First-principles data

| crystal | case | functional | remark | result |
|---|---|---|---|---|
| hydrogenated amorphous silicon carbon nitride (SiCN:H) with 39 at.% H (model composition Si36N22C28H54) | reaction Si-H + NH3 → Si-NH2 + H2 of one molecule with one Si-H bond, at one 1.49 Å bond picked as typical, with the attacked Si bonded to 2 H and 2 C, and the leaving H to 1 Si, before the molecule comes | r²SCAN+rVV10 | the glass is a bond-switching model | atoms-in-molecules (AIM) charge on the Si undergoing attack 2.70 e; net Bader charge on the departing H -0.67 e |
| porous low-k organosilicate glass (SiCOH) with two methyl groups per three Si atoms (simulated as Si27C18O45H54) | reaction Si-CH3 + H2 → Si-H + CH4 of one molecule with one Si-CH3 bond, at one 1.84 Å bond picked for a low transition state, with the attacked Si bonded to 3 O and 1 C, and the leaving C to 3 H and 1 Si at angles of 110°, 111° and 111° to the bond, before the molecule comes | r²SCAN+rVV10 | the glass is a bond-switching model | atoms-in-molecules (AIM) charge on the Si undergoing attack 3.15 e; net Bader charge on the departing C -0.75 e |
| hydrogenated amorphous SiC with 42 atomic percent hydrogen (simulated as Si40C44H60) | reaction Si-CH3 + H2O → Si-OH + CH4 of one molecule with one Si-CH3 bond, at one 1.89 Å bond picked for a low product, with the attacked Si bonded to 3 C and 1 Si, and the leaving C to 3 H and 1 Si at angles of 107°, 107° and 119° to the bond, in the product | r²SCAN+rVV10 | the glass is a bond-switching model | atoms-in-molecules (AIM) charge on the Si undergoing attack 2.17 e; Bader effective charge of the O atom originating from the molecule -1.46 e |
| amorphous SiO2 of low density | reaction Si-O + HF → Si-F + H-O of one molecule with one Si-O bond, at one 1.61 Å bond picked for a low transition state, with the attacked Si bonded to 4 O, and the leaving O to 2 Si at an angle of 125° to the bond, with the molecule beside it, before it reacts | r²SCAN+rVV10 | the glass is a bond-switching model | atoms-in-molecules (AIM) charge on the Si undergoing attack 3.25 e; net Bader charge on the departing O -1.62 e; Bader effective charge of the F atom originating from the molecule -0.77 e; net Bader charge on the transferring H 0.74 e |